Calculations on (diethylamino)trimethylsilane adsorbed on methylated amorphous SiO2 with 2.8 Si-CH3/nm² and 1.4 OH/nm² (model of SiOCH) (1.45 nm² supercell) with r²SCAN+rVV10 (remark: one patch of a glass that a learned potential made; the slab may have a lower form) yield a minimum N(molecule)–H(surface) distance of 1.67 Å and a net Bader charge on the adsorbed molecule of 0.08 e.